First-principles data

r2SCAN+rVV10 gives thortveitite-type calcium pyroarsenate a volumetric mass density of 3.63 g cm⁻³, an energy relative to competing phases of 21 meV per atom and a crystal binding energy relative to isolated atoms of 5.08 eV per atom. HSE06 gives Sr₂AgO₂I in R3̄m a calculated minimum direct energy gap of 3.86 eV.